* manganese iron fluoride (MnFeF₅) (C2/c, monoclinic): r²SCAN+U (remark: without LO-TO splitting) highest-frequency Γ mode without LO–TO splitting 598 cm^-1